Calculated properties

Na2LiSc6Nb3N12 (space group Fmm2)
functional: HSE06
cell volume per atom: 11.3 A^3/atom

Cu2Cr3TaS8 (space group P2/m)
functional: r2SCAN
remark: not the ground state
density of electronic states g(E) within roughly 0.4 eV on either side of the Fermi level: 0.108 states/eV per atom
spin polarization near E_F: 18.86 %
largest atomic spin magnetic moment: 2.857 μ_B